First-principles data

Sb3AlAs2P2 in Pm, 2 + 2 superlattice
functional: GGA-PBE
average distance between As and its 3 nearest neighbours: 2.688 Å
average distance between P and its 3 nearest neighbours: 2.597 Å